{"formula": "amorphous MoO3 with 4.1 OH per nm² (a model of molybdenum's native oxide), carrying the product of Ru(PhEt)(Et-chd) → Ru(PhEt)* + Et-chd", "case": "reaction Ru(PhEt)* + H2 → RuH(PhEt)* + H* (with that H on an atom that held the fragment), 1.46 nm² cell, gas at 10 Pa", "xc": "transition-state theory on rev-vdW-DF2//r2SCAN+rVV10", "remark": "not checked against measurements; a lower path may exist; a structure isn't fully relaxed; from a constrained structure, not a true saddle; includes a rearrangement of the surface; its electronic state is in doubt; one patch of a glass that a learned potential made; the precursor's own reaction is doubtful; with estimated vibrations", "log10 of the rate constant from the adsorbed state in s⁻¹ at 250 °C": 5.4}
{"formula": "clean TiN(100) surface", "case": "(dimethylamino)dimethyl(octyl)silane adsorbed, 1.78 nm² supercell", "xc": "optB88-vdW//r2SCAN+rVV10", "remark": "not checked against measurements; crowded by its periodic images", "E_ads of the molecule (negative = bound) [eV]": -1.92}
{"formula": "amorphous SiO2 surface with an OH density of 4.1 nm⁻²", "case": "(ethylcyclopentadienyl)(pyrrolyl)ruthenium adsorbed on a full inhibitor layer of (dimethylamino)trimethylsilane (bound by SiMe3(NMe2) + H* → SiC3H9* + C2H7N; 2.8 per nm²), less one molecule per cell,, 1.45 nm² supercell", "xc": "transition-state theory on optB88-vdW//r2SCAN+rVV10", "remark": "not checked against measurements; one patch of a glass that a learned potential made; the slab has a lower form; with estimated vibrations", "E_a(molecular desorption, 250 °C) in the Arrhenius rate law [eV]": 0.85, "log10(k_des/s⁻¹) for molecular desorption at 150 °C": 7.8, "log10(k_des/s⁻¹) for molecular desorption at 250 °C": 9.7, "log10(k_des/s⁻¹) for molecular desorption at 350 °C": 11.0}
{"formula": "bare tungsten(110)", "case": "MoCl5 adsorbed on a full inhibitor layer of octylphosphonic acid (bound by OctPO3H2 → PC8H18O3* + ½ H2; 5.4 per nm²), less one molecule per cell,, 1.48 nm² supercell", "xc": "transition-state theory on rev-vdW-DF2//r2SCAN+rVV10", "remark": "not checked against measurements; the adsorbed precursor is ionized, so this holds only at about one per cell; the reference layer relaxed to a lower form; with estimated vibrations", "E_a(molecular desorption, 400 °C) in the Arrhenius rate law [eV]": 1.20, "log10(k_des/s⁻¹) for molecular desorption at 250 °C": 5.2, "log10(k_des/s⁻¹) for molecular desorption at 400 °C": 7.8, "log10(k_des/s⁻¹) for molecular desorption at 550 °C": 9.5}
{"formula": "monoclinic HfO2(-111) hydroxylated to 2.3 OH/nm² at terminal sites and 2.3 OH/nm² at bridging sites", "case": "reaction O-[C3H9Si]* + HfCl4 → O-HfCl3* + [C3H9Si]Cl at a full inhibitor layer of (dimethylamino)trimethylsilane (bound by SiMe3(NMe2) + H* → SiC3H9* + C2H7N; 3.1 per nm²), 1.31 nm² supercell", "xc": "rev-vdW-DF2//r2SCAN+rVV10", "remark": "not checked against measurements", "reaction energy including product desorption, relative to the separated reactants [eV]": -0.48}
{"formula": "wurtzite CoO(0001) with 5.7 bridging OH per nm² (a model of cobalt's native oxide)", "case": "reaction O-H* + Ru(EtCp)2 → O-Ru(EtCp)* + EtCpH (Ru(EtCp)2 = bis(ethylcyclopentadienyl)ruthenium) at a full inhibitor layer of butylphosphonic acid (bound by BuPO3H2 → PC4H10O3* + H*; 2.8 per nm²), 1.40 nm² cell, gas at 10 Pa", "xc": "transition-state theory on optB88-vdW//r2SCAN+rVV10", "remark": "not checked against measurements; an unconfirmed saddle; this method nearly closes the oxide's gap; with estimated vibrations", "log10 of the rate constant from the adsorbed state in s⁻¹ at 250 °C": -25.0}
{"formula": "Si(100)-(2×1), with one H on each dimer atom, carrying the product of Si-H* + Ru(dmpd)2 → Si-Ru(dmpd)* + Hdmpd (with further changes of bonds)", "case": "reaction RuH(dmpd)* + H2 → RuH2* + Hdmpd, 1.18 nm² periodic slab, gas held at 10 Pa", "xc": "transition-state theory on HSE06-D3(BJ)//r2SCAN+rVV10", "remark": "not checked against measurements; a higher saddle may lie on the way; includes a rearrangement of the surface; other bonds change too; the precursor's own reaction is doubtful; the product can fall back, so it assumes a further step that takes 1 s", "log10 of the net turnover frequency in s⁻¹ at 150 °C, neglecting competing reactions": -10.1, "log10 of the net turnover frequency in s⁻¹ at 250 °C, neglecting competing reactions": -6.5, "log10 of the net turnover frequency in s⁻¹ at 350 °C, neglecting competing reactions": -4.4, "log10 of the net turnover frequency in s⁻¹ at 450 °C, neglecting competing reactions": -3.0}
{"formula": "amorphous Al2O3 surface with an OH density of 7.2 nm⁻²", "case": "reaction C8H17S* + H2 → OctSH + H* at a full inhibitor layer of 1-octanethiol (bound by OctSH + OH* → C8H17S* + H2O; 4.5 per nm²), 1.11 nm² periodic slab, gas held at 10 Pa", "xc": "transition-state theory on r2SCAN+rVV10", "remark": "this method missed its lab check on layers' densities and losses; one patch of a glass that a learned potential made; the loss may only thin the layer; the slab has a lower form", "log10 of the net turnover frequency in s⁻¹ at 150 °C, neglecting competing reactions": -14.3, "log10 of the net turnover frequency in s⁻¹ at 250 °C, neglecting competing reactions": -11.1, "log10 of the net turnover frequency in s⁻¹ at 350 °C, neglecting competing reactions": -8.9, "log10 of the net turnover frequency in s⁻¹ at 450 °C, neglecting competing reactions": -7.3}